ZrMoS₄ (No. 51), neutral S vacancy (next to 1 Mo and 2 Zr), 24-atom supercell, referenced to the pure elements by MACE-MPA-0 (machine-learned potential) (remark: doubtful: it includes the strain energy of another functional's geometry) => E_form 2.23 eV